* K₂Fe₄GeO₉ (No. 5): PBE+U unit-cell edge length a 8.617 Å, length of lattice vector b 13.76 Å, c-axis lattice parameter 6.117 Å, conventional unit cell angle β 134.0 °
* Pt₂Ni₃Ge₂Si₃ (No. 156), pressure: 3 GPa: r²SCAN unit-cell edge length a 3.651 Å, c-axis lattice parameter 12.86 Å, crystallographic density D_x 8.903 g/cm³, average nearest-neighbour interatomic distance 2.379 Å, shortest Si–neighbor distance in the first coordination shell 2.320 Å, maximum distance from Si to its first-shell neighbors 2.601 Å
* La₂TiNiO₆ (No. 123): GGA-PBEsol unit-cell edge length a 3.871 Å, c-axis lattice parameter 7.688 Å, crystallographic density D_x 6.923 g/cm³, average nearest-neighbour interatomic distance 2.063 Å
* Co2MoSi3 (Pmc21): GGA-PBE unit-cell edge length a 3.442 Å, length of lattice vector b 8.731 Å, c-axis lattice parameter 5.144 Å